Computed values

Within DFT-PBEsol, Cs2SnI6 in Fm-3m (-1% uniaxial strain along [001]) is found to have a density of 4.952 g/cm3, a mean nearest-neighbour distance of 3.137 angstrom, a d<sub>min</sub>(Sn–first shell) of 2.868 angstrom, a distance from tin to the furthest atom in its first coordination sphere of 2.873 angstrom and an average transverse strain of 0.398 %. Within DFT (r2SCAN), tetragonal Sr<sub>2</sub>CaZr<sub>3</sub>O<sub>9</sub> in P4/mmm (at 4.5 GPa) is found to have an atomic volume of 13.8 A^3/atom. Within DFT (r2SCAN), orthorhombic Sn<sub>2</sub>ZrTiO<sub>6</sub> in Pmm2 is found to have a theoretical energy gap of 1.81 eV. Within DFT-PBEsol, hexagonal AgCu<sub>2</sub>Co in P-6m2 is found to have an atomic volume of 12.6 A^3/atom. monoclinic TiIrPd<sub>2</sub>Si<sub>4</sub> in Pm (+1% biaxial strain in the (001) plane) was studied in DFT (LDA), where its mean density of states in a window of roughly ±0.2 eV centred on E<sub>F</sub> equals 0.295 states/eV per atom. Within DFT-PBE, trigonal AlYO<sub>3</sub> in P3m1 (+2% biaxial strain in the (0001) plane) is found to have an E<sub>strain</sub> of 8.370 meV per atom and a mean biaxial stress (tension positive) of 5.236 GPa. Within rSCAN, ReO3-type tungsten trioxide is found to have a theoretical energy gap of 0.61 eV. In experiments on WO3 (monoclinic, P21/c), the band gap is 2.8 eV. orthorhombic LaTiNO<sub>2</sub> in I2<sub>1</sub>2<sub>1</sub>2<sub>1</sub> was studied in SevenNet-l3i5 (machine-learned potential), where its formation energy per atom equals -2.73 eV per atom. WTi3N4 in P-3m1 was studied in PET-MAD-S 1.6 (machine-learned potential) (remark: without LO-TO splitting), where its top zone-centre optical mode equals 560 1/cm. orthorhombic OsTeSe in Pmn2<sub>1</sub> was studied in WC (remark: doubtful), where its direction-averaged hole mass m<sub>h</sub> (harmonic mean) equals 0.648 mₑ. Within PET-OMat-S (machine-learned potential), hexagonal Nb<sub>2</sub>CGe in P6<sub>3</sub>/mmc (on the lattice of Nb2CSn) is found to have a wavenumber of the lowest-lying optical phonon at the Brillouin zone centre (negative if imaginary) of 57.91 1/cm. Within PBE+D3(BJ), Hf3ZrS8 in P2/m (on the lattice of Hf3TiS8) is found to have a mean nearest-neighbour distance of 2.528 angstrom and a ⟨d<sub>NN</sub>⟩ (Zr site, 6-fold coordination) of 2.539 angstrom. orthorhombic CoNi<sub>3</sub>Si<sub>8</sub> in Pmmm (+3.6% uniaxial strain along [001], other dimensions held) was studied in DFT-PBEsol, where its mean nearest-neighbour distance equals 2.330 angstrom, its d<sub>min</sub>(Ni–first shell) equals 2.329 angstrom and its distance from nickel to the furthest atom in its first coordination sphere equals 2.384 angstrom. orthorhombic Na<sub>3</sub>VAs<sub>2</sub>Cl<sub>2</sub> in Fmm2 was studied in DFT (r2SCAN) (remark: doubtful), where its electron effective mass equals 3.59 mₑ. rhombohedral LuAP in R3m (-1% biaxial strain in the (0001) plane) was studied in DFT-PBE, where its perpendicular strain ε<sub>⊥</sub> along the (0001) normal equals 1.008 %. orthorhombic WVO<sub>4</sub> in Cmmm (+1% biaxial strain in the (001) plane) was studied in DFT (LDA), where its atomic volume equals 10.1 A^3/atom.